Calculated properties

## α-Al₂O₃ (space group No. 167), Hᵢ–C_{O} center, charge +3, atom: Al with 5 O at 1.79 to 1.92 Å and 1 H at 1.82 Å, 1.8 Å from the defect
HSE06 ΔSCF on r²SCAN geometries results
remark: such values missed their lab check, which had only other elements
change in aluminum 2p binding energy from its perfect-crystal value: 1.49 eV